DFT results

Q: What does rev-vdW-DF2 give for substitutional defect Ru_W in an unsupported 2H-WSe2 sheet one monolayer thick (remark: such values missed their lab check)?
A: The transition level ε(0/1-) measured from the VBM is 1.57 eV, the transition level ε(0/1-) measured down from the CBM is 0.03 eV and the ε(0/-1) − E_vac is -3.74 eV.

Q: What does DD-RSH-CAM give for Si on N's site in wurtzite GaN in P63mc (remark: this method missed its lab check)?
A: The transition level ε(3+/1+) measured from the VBM is 1.28 eV, the transition level ε(3+/1+) measured down from the CBM is 2.36 eV, the transition level ε(1+/0) measured from the VBM is 1.61 eV, the transition level ε(1+/0) measured down from the CBM is 2.02 eV, the transition level ε(0/1-) measured from the VBM is 2.14 eV and the transition level ε(0/1-) measured down from the CBM is 1.50 eV.
In the lab, GaN (P63mc) shows a defect level below the conduction band of 30 meV (for Si, donor, Hall effect and photoluminescence), a defect level below the conduction band of 0.37 eV (for Si, deep trap associated with Si, not the shallow donor), a defect level above the valence band of 0.19 eV (for Si, acceptor) and a defect level above the valence band of 0.19 eV (for Si, acceptor, N site).

Task: estimate the DD-RSH-CAM result for a substitutional lithium dopant (Li_C) in C in Fd-3m, #227.
Answer: transition level ε(1+/0) measured from the VBM 1.09 eV, transition level ε(1+/0) measured down from the CBM 4.46 eV, transition level ε(0/1-) measured from the VBM 2.59 eV, transition level ε(0/1-) measured down from the CBM 2.97 eV, transition level ε(1-/2-) measured from the VBM 3.48 eV and transition level ε(1-/2-) measured down from the CBM 2.08 eV

Q: What does DD-RSH-CAM give for ruthenium incorporated on the zirconium sublattice (Ru_Zr) in ZrO2 in P4_2/nmc, #137 (remark: less sure for a partly filled d or f shell)?
A: The transition level ε(1-/2-) measured from the VBM is 4.78 eV, the transition level ε(1-/2-) measured down from the CBM is 1.89 eV, the transition level ε(2-/4-) measured from the VBM is 4.91 eV and the transition level ε(2-/4-) measured down from the CBM is 1.76 eV.